Simulation summary

TiVHg (I4mm)
functional: GGA-PBE
remark: doubtful: the cells may be in different spin or electronic states, so their differences needn't come from the stated change
DOS within ~0.2 eV of EF: 1.118 states/eV per atom
avg. Fermi velocity vF: 2.455 10⁵ m/s